Calculated properties

amorphous gallium zinc oxide with an atomic Ga:Zn ratio of 1:1, O atom (neighbours Ga at 1.83 Å (which has 4 O), Zn at 1.91 Å (4 O), Zn at 1.94 Å (3 O); 3.03 Å from the defect) at an O vacancy (charge 0; the missing O was bonded to 1 Ga and 2 Zn; nearest metals Ga at 1.5 Å, Zn at 1.6 Å, Zn at 1.8 Å, Zn at 2.9 Å and Zn at 3.8 Å) by LAK ΔSCF on r²SCAN geometries (remark: not checked against measurements; a learned potential made the glass) => O 1s core-level binding energy shift relative to the O average in the defect-free film -0.86 eV
InGaZnO4 in a low-density amorphous state at 5.24 g/cm³, O atom (neighbours Ga at 1.83 Å (which has 4 O), In at 2.06 Å (5 O), In at 2.08 Å (6 O); 2.65 Å from the defect) at an O vacancy holding one H (charge -1; as H on metal; the missing O was bonded to 1 In, 1 Ga and 1 Zn; nearest metals Ga at 1.5 Å, Zn at 1.7 Å, In at 2.3 Å, Zn at 3.0 Å and Zn at 3.3 Å) by HSE06 ΔSCF on r²SCAN geometries (remark: not checked against measurements; a learned potential made the glass; it may ionize in a larger cell; metals trap two of the electrons, and in HSE06 such forms are almost never as stable as charge +1; without the cell's charged background, about 0.2 eV higher per unit of positive charge) => O 1s core-level binding energy shift relative to the O average in the defect-free film 0.13 eV